DFT results

## tetragonal Al2Ti3Y3C2 (P4mm)
AM05 results
remark: doubtful: it includes the strain energy of another functional's geometry
E_form: -0.3 eV atom⁻¹

## SnGe2 (Pnnm)
DFT (PBE) results
E_form: 0.3 eV atom⁻¹

## tetragonal AlZn4Sr5 (P4/mmm)
SevenNet-l3i5 (machine-learned potential) results
E_form: -0.2 eV atom⁻¹

## rhombohedral Sn3Mg2O5 (R3m)
DFT (PBE) results
E_form: -1.6 eV atom⁻¹